First-principles data

DFT-PBEsol predicts that the band of the symmetric C-H stretch of CH3 bonded to Si (3 modes per cell) at the reacting site after the step O-H* + SiMe3(OEt) → O-SiMe3* + EtOH on a-SiO2 surface at a coverage of 4.1 OH/nm² (1.5 nm² cell) (remark: such values missed their lab check in r2SCAN+rVV10; one small patch, and a learned potential made the glass; the product may have lower forms) has an ω_harm (intensity-weighted mean) of 2950 cm⁻¹.
rev-vdW-DF2 predicts that the band of the antisymmetric C-H stretch of CH3 bonded to C (2 modes per cell) at the reacting site after the step Si-H* + Si(nPr)Cl3 → Si-Si(nPr)Cl2* + HCl on H-saturated Si(100)-2×1 (two H per dimer, one on each Si) (1.2 nm² cell) (remark: the product may have lower forms) has an ω_harm (intensity-weighted mean) of 3004 cm⁻¹.
DFT-r2SCAN predicts that hydrogen at an interstitial site adjacent to hydrogen at an interstitial site in zincite (ZnO) (charge 0, C3v symmetry, local vibrational mode: the 2nd highest of 3, mainly a rattling of the whole H2 molecule, 2-fold degenerate) has an ω_harm of 943 cm⁻¹, a harmonic frequency from the reduced set of displacements used to compare functionals of 947 cm⁻¹ and a harmonic vibrational frequency of the doubly deuterated defect (both H → D) of 690 cm⁻¹.
DFT-PBEsol predicts that the band of the antisymmetric Si-C stretch of CH3 bonded to Si (mixed with the rock of CH3 bonded to Si; one mode per cell) at the reacting site after the step N-H* + SiMe3(NMe2) → N-SiMe3* + HNMe2 on AlN(10-10), with one NH2 on each top Al and one H on each top N (0.9 nm² cell) (remark: the product may have lower forms) has a harmonic vibrational wavenumber ν̃ of 666 cm⁻¹.
RPBE at r2SCAN's lattice gives a nitrogen substitutional on carbon adjacent to hydrogen at an interstitial site in 4H-SiC (4H polytype, charge 0, Cs symmetry, local vibrational mode: the highest of 4) an ω_harm of 1692 cm⁻¹.
DFT-PBEsol gives the band of the O-H stretch of OH bonded to three Mg (12 modes per cell) on hydroxylated MgO(111), with 13.1 bridging OH per nm² (0.9 nm² cell) (remark: such values missed their lab check in r2SCAN+rVV10) an ω_harm (intensity-weighted mean) of 3825 cm⁻¹.
HSE06 at r2SCAN's lattice gives hydrogen at an interstitial site in zinc-blende SiGe (an ordered alloy, charge -1, C3v symmetry, local vibrational mode: the highest of 3, mainly a stretch of Si-H) (remark: rough, as the stretch pulls hard on its neighbours) a harmonic vibrational frequency (64-site supercell, single k-point) of 1465 cm⁻¹.
ωB97X-D3(BJ) gives gaseous GaI2⁺ (singlet, cation of: gallium diiodide) a harmonic vibrational wavenumber (mode 1 of 4, in increasing order) of 72 cm⁻¹, a harmonic vibrational wavenumber (mode 2 of 4, in increasing order) of 76 cm⁻¹, a harmonic vibrational wavenumber (mode 3 of 4, in increasing order) of 190 cm⁻¹ and a harmonic vibrational wavenumber (mode 4 of 4, in increasing order) of 413 cm⁻¹.
r2SCAN+rVV10 gives the band of the N-C stretch of CH3 bonded to N (mixed with the skeletal bend at Hf bonded to three N and O; N-C stretch of CH2 bonded to C and N; the higher in wavenumber of 2 such; 3 modes per cell) at the reacting site after the step O-H* + Hf(NEtMe)4 → O-Hf(NEtMe)3* + HNEtMe on Ge(100)-(2×1) surface made up of H–Ge–Ge–OH dimers with all OH groups on one side of the row (1.3 nm² cell) (remark: the product may have lower forms) an ω_harm (intensity-weighted mean) of 1150 cm⁻¹.
HSE06 at r2SCAN's lattice gives interstitial H next to interstitial H in zinc-blende GaAs in F-43m (charge 0, Cs but nearly D2d symmetry, local vibrational mode: the 2nd highest of 4, mainly a rattling of the whole H2 molecule) a harmonic vibrational frequency (64-site supercell, single k-point) of 725 cm⁻¹.
rev-vdW-DF2 predicts that the band of the skeletal bend at Hf bonded to F and six O (mixed with the skeletal bend at W bonded to five F and two O; Hf-O stretch of OH bonded to two Hf; the 3rd highest in wavenumber of 4 such; 2 modes per cell) at the reacting site after the step O-H* + WF6 → O-WF5* + HF on hydroxylated (-111) face of monoclinic-phase HfO2 with singly coordinated OH at 2.3 nm⁻² and bridging OH at 2.3 nm⁻² (1.3 nm² cell) (remark: such values missed their lab check in r2SCAN+rVV10; the product may have lower forms; less sure, as it couples to atoms that were held) has an ω_harm (intensity-weighted mean) of 481 cm⁻¹.
r2SCAN+rVV10 gives the band of the O-H stretch of hydrogen-bonded OH bonded to two Al (the lower in wavenumber of 2 such; one mode per cell) at the reacting site after the step O-H* + O-MoF5* → (O)2MoF4* + HF (earlier: MoF6 binds at O-H and loses F as HF) on hydroxylated α-Al2O3(0001) with a bridging OH density of 15.3 nm⁻² (1.4 nm² cell) (remark: such values missed their lab check in r2SCAN+rVV10; the product may have lower forms) a harmonic vibrational wavenumber ν̃ of 3587 cm⁻¹ and a harmonic frequency ω of the deuterated analog (D for H) of 2612 cm⁻¹.
DFT-r2SCAN gives a nitrogen substitutional on oxygen adjacent to a vacancy on the scandium sublattice in cubic Sc2O3 in No. 206 (charge +2, C1 symmetry, local vibrational mode: the highest of 3) (remark: its lab check passed, but had no case like this) an ω_harm of 1331 cm⁻¹, a harmonic vibrational frequency with the defect's ¹⁴N replaced by ¹⁵N of 1308 cm⁻¹ and a harmonic vibrational frequency with ¹⁸O substituted for ¹⁶O at an O site 1.26 Å from the defect N atom of 1307 cm⁻¹.
ωB97X-D3(BJ) predicts that gaseous ReO(OH) (name: hydroxooxorhenium) has a harmonic vibrational wavenumber (mode 1 of 6, in increasing order) of 154 cm⁻¹, a harmonic vibrational wavenumber (mode 2 of 6, in increasing order) of 416 cm⁻¹, a harmonic vibrational wavenumber (mode 3 of 6, in increasing order) of 572 cm⁻¹, a harmonic vibrational wavenumber (mode 4 of 6, in increasing order) of 765 cm⁻¹, a harmonic vibrational wavenumber (mode 5 of 6, in increasing order) of 1086 cm⁻¹ and a harmonic vibrational wavenumber (mode 6 of 6, in increasing order) of 3946 cm⁻¹.
ωB97X-D3(BJ) gives gaseous HfOBr2⁻ (doublet, anion of: dibromooxohafnium) a harmonic vibrational wavenumber (mode 1 of 6, in increasing order) of 34 cm⁻¹, a harmonic vibrational wavenumber (mode 2 of 6, in increasing order) of 66 cm⁻¹, a harmonic vibrational wavenumber (mode 3 of 6, in increasing order) of 157 cm⁻¹, a harmonic vibrational wavenumber (mode 4 of 6, in increasing order) of 197 cm⁻¹, a harmonic vibrational wavenumber (mode 5 of 6, in increasing order) of 242 cm⁻¹ and a harmonic vibrational wavenumber (mode 6 of 6, in increasing order) of 898 cm⁻¹.
ωB97X-D3(BJ) predicts that gaseous GaOCl (name: chlorooxogallium) has a harmonic vibrational wavenumber (mode 1 of 4, in increasing order) of 162 cm⁻¹, a harmonic vibrational wavenumber (mode 2 of 4, in increasing order) of 162 cm⁻¹, a harmonic vibrational wavenumber (mode 3 of 4, in increasing order) of 460 cm⁻¹ and a harmonic vibrational wavenumber (mode 4 of 4, in increasing order) of 970 cm⁻¹.
RPBE at r2SCAN's lattice predicts that hydrogen at an interstitial site in m-ZrO2 (charge +1, C1 symmetry, local vibrational mode: the 2nd highest of 2, a bend or wag of H across its bond to O) has an ω_harm of 892 cm⁻¹.
r2SCAN+rVV10 gives the band of the skeletal bend at CH bonded to two C and Hf (mixed with the bend of CH bonded to two C and Hf; 2 modes per cell) at the reacting site after the step N-H* + Hf(MeCp)2Me(OMe) → N-Hf(MeCp)2(OMe)* + CH4 on β-Si3N4(0001) covered with NH2 (6.0 nm⁻²) and NH (6.0 nm⁻²) (1.5 nm² cell) (remark: such values missed their lab check in r2SCAN+rVV10; the product may have lower forms) an ω_harm (intensity-weighted mean) of 868 cm⁻¹.
DFT-r2SCAN gives a nitrogen substitutional on selenium adjacent to a tantalum substitutional on tungsten in 2H-WSe2 (2H polytype, at the measured lattice, charge -1, Cs symmetry, local vibrational mode: the 4th highest of 4, mostly of atoms other than the defect's N, in a phonon gap) (remark: its lab check passed, but had no case like this) an ω_harm of 162 cm⁻¹.
PBEsol at r2SCAN's lattice gives a carbon substitutional on oxygen adjacent to a molybdenum substitutional on indium in bixbyite In2O3 (charge +3, C1 symmetry, local vibrational mode: the 2nd highest of 2) (remark: its lab check passed, but had no case like this) an ω_harm of 664 cm⁻¹.
PBEsol at r2SCAN's lattice gives an aluminum substitutional on gallium adjacent to a vacancy on the oxygen sublattice in InGaZnO4 in No. 10 (Ga and Zn ordered in rows, charge +2, C1 symmetry, local vibrational mode: the highest of 4, mainly a stretch of O-Al) (remark: its lab check passed, but had no case like this; the structure may be metastable in r2SCAN) an ω_harm of 770 cm⁻¹.